LaScGa6 (P4/mmm), Sn substituting for Ga (next to 8 Ga and 4 La), 1 in 24
functional: GGA-PBEsol
substitution energy: -0.02 eV

BiCo2F9 (bismuth cobalt fluoride) (P321), O incorporated on the F sublattice (next to 1 Co), 1 in 27
functional: r2SCAN+rVV10
remark: not the ground state; doubtful: the cells may differ in a second way, such as a distortion that only some of them made, so their differences needn't come from the stated change
substitution energy: 1.55 eV

WNbS2Te2, Se incorporated on the S sublattice (next to 2 Nb and 1 W) in a sheet, 1 in 12
functional: HSE
remark: doubtful: the cells may differ in a second way, such as a distortion that only some of them made, so their differences needn't come from the stated change
substitution energy: 0.20 eV

B2 PdMn (Pm-3m), Cr incorporated on the Mn sublattice, 1 in 16
functional: PET-OMat-S (machine-learned potential)
substitution energy: 0.85 eV